gaseous RuBr(CO)4, name: bromotetracarbonylruthenium by ωB97M-V//ωB97X-D3(BJ) → spin multiplicity of the ground state 2